Calculated properties

Bi2MgMnO6 (R3) was studied in r2SCAN+U, where its shear modulus equals 61 GPa and its Young's modulus equals 155 GPa.
Within r²SCAN, Zn2AlO2N (Cmc21) is found to have a net magnetic moment of 0.00 μB/atom.
HfZrCN (R3m) was studied in Meep, on r2SCAN, where its wire-grid extinction ratio at 365 nm equals 16.0 dB and its wire-grid transmittance at 365 nm equals 71 %.
chalcopyrite ZnSnP2 (I-42d) was studied in r2SCAN+rVV10, where its bulk modulus equals 76 GPa. Experiment gives it a bulk modulus of 69.4 GPa (chalcopyrite, 298 K).